DFT results

| formula | system | functional | result |
|---|---|---|---|
| gas-phase ligand exchange Co(tmeda)Cl2 + Al(C2H5)3 → Co(tmeda)(C2H5)Cl + Al(C2H5)2Cl | tmeda: tetramethylethylenediamine | ωB97X-D3(BJ) | Co-C distance (new bond in the first product) 2.00 Å; Co-C Mayer bond order (new bond in the first product) 0.94; Hirshfeld charge on the Co in the first product 0.23 e; Al-Cl distance (new bond in the second product) 2.11 Å; Al-Cl Mayer bond order (new bond in the second product) 1.14; Hirshfeld charge on the Al in the second product 0.56 e |
| the transition state of the gas-phase reaction CoCp(CO)2 + Si(OCH3)(OSiH3)3 → Co(CH3O)(CO)2 + Si(OSiH3)3(cyclo[CHCHCHCHCH]) | triplet path, step 1 of 2; second reactant: a molecular model of a methoxy group; surface modeled: silica | ωB97X-D3(BJ) | Co-C distance (bond that the reaction breaks) 2.13 Å; Co-C Mayer bond order (bond that the reaction breaks) 0.82; Si-O distance (bond that the reaction breaks) 1.74 Å; Si-O Mayer bond order (bond that the reaction breaks) 0.78; Co-O distance (bond that the reaction forms) 2.06 Å; Co-O Mayer bond order (bond that the reaction forms) 0.27 |
| the reactant complex of the gas-phase ligand exchange Co(CH2CHCH2)(CO)3 + Al(C2H5)3 → Co(C2H5)(CO)3 + Al(CH2CHCH2)(C2H5)2 | singlet | ωB97X-D3(BJ) | Co-C distance (bond that the reaction breaks) 2.01 Å; Co-C Mayer bond order (bond that the reaction breaks) 1.94; Al-C distance (bond that the reaction breaks) 1.99 Å; Al-C Mayer bond order (bond that the reaction breaks) 1.02; Co-C distance (bond that the reaction forms) 3.77 Å; Co-C Mayer bond order (bond that the reaction forms) 0.00 |